formula, system, functional, remark, shortest O–Hf bond [Å], max. O-Hf bond distance [Å], d(O–Si_ads) [Å], hydrogen-bond distance to the H of the donor O–H group [Å]
"aminated monoclinic HfO2(001) slab with 3.8 NH2 and 3.8 OH per nm², both in bridge sites", "surface O atom (bonded to 2 Hf, and to Si of the adsorbate; accepting an H bond from O; 0.3 Å below the adsorbate-free surface's top heavy atom) beside intact adsorbed SiF4, surface concentration Γ = 0.95 nm⁻²", r2SCAN+rVV10, "the surface is metastable, as it has a lower form", 2.12, 2.13, 1.71, 1.70